First-principles data

| Crystal | Symmetry | Functional | Remark | Result |
|---|---|---|---|---|
| WSiC2 | R3m | PET-OMat-S (machine-learned potential) | - | elastic constant C44 67.52 GPa; Poisson's ratio (Hill average) 0.336; longitudinal speed of sound in a polycrystal 6.206 km/s; transverse speed of sound in a polycrystal 3.083 km/s; elastic Debye temperature 453.6 K |
| WGeSi | #107 | PET-OMat-S (machine-learned potential) | - | elastic constant C44 142.5 GPa |
| SrCdAlSi₂ | #156 | PET-OMat-S (machine-learned potential) | - | elastic constant C44 16.44 GPa |
| InGaNAs | #156 | PET-OMat-S (machine-learned potential) | - | elastic constant C44 22.63 GPa |
| HfZrO₄ | #119 | MACE-MPA-0+D3(BJ) (machine-learned potential) | - | elastic constant C44 16.60 GPa |
| W2Mo2Se6TeS | P3m1 | PET-OMAD-S+D3(BJ) (machine-learned potential) | - | elastic constant C44 28.25 GPa; highest zone-centre vibration of the computed cell 425.3 cm⁻¹; Poisson's ratio (Hill average) 0.237 |
| Sc2TaNbN4 | P-6m2 | PBE | doubtful | elastic constant C44 184.9 GPa; Poisson's ratio (Hill average) 0.211; longitudinal speed of sound in a polycrystal 8.090 km/s; transverse speed of sound in a polycrystal 4.899 km/s; elastic Debye temperature 727.1 K |
| YSc₄N₅ | #87 | PET-MAD-S 1.6 (machine-learned potential) | - | elastic constant C44 153.8 GPa; Poisson's ratio (Hill average) 0.170; longitudinal speed of sound in a polycrystal 9.020 km/s; transverse speed of sound in a polycrystal 5.686 km/s; elastic Debye temperature 814.1 K |